Computed values

tetragonal Ba2Zn4Ga3Al (P-4m2)
functional: DFT-r2SCAN
Al quadrupolar coupling magnitude: 7.41 MHz
maximum aluminum nuclear quadrupole resonance (NQR) frequency: 2.22 MHz